DFT results

When Sr2AuAl [Amm2] is calculated with r²SCAN, the bulk modulus is 35 GPa.
We ran PET-MAD-S 1.6+D3(BJ) (machine-learned potential) on Ga7 N1 P6 [I4̄m2, No. 119] and found that its bulk modulus is 93 GPa.
When Al4 Co2 Pt1 [R3̄m, No. 166] is calculated with GGA-PBEsol, the bulk modulus is 163 GPa.
When Ga1 Ta2 [I4/mmm, No. 139] is calculated with SOGGA, the bulk modulus is 193 GPa.
When Ag7 Au1 [C2/m, No. 12] is calculated with SevenNet-0 (machine-learned potential), the bulk modulus is 95 GPa.
We ran HSE on Ag2 Cu1 Sn1 [P4/mmm, No. 123] and found that its bulk modulus is 84 GPa.
We ran MACE-MPA-0 (machine-learned potential) on Cl6 Ir1 K1 Li1 [P312, No. 149] and found that its bulk modulus is 13 GPa.
We ran r²SCAN on ZnTiH6 [Fm-3m] (remark: doubtful: the cell is unstable against strain in DFT) and found that its bulk modulus is 56 GPa.
We ran r²SCAN on Sr2MgSe3 [P-3m1] and found that its bulk modulus is 51 GPa.
We ran GGA-PBEsol on HfTi3SiC2 [Cmcm] and found that its bulk modulus is 189 GPa.
We ran r²SCAN on Hf2Al [I4/mmm] and found that its bulk modulus is 119 GPa.
We ran rVV10 on S2 Se4 Ta1 Ti2 [Cm, No. 8] and found that its bulk modulus is 40 GPa.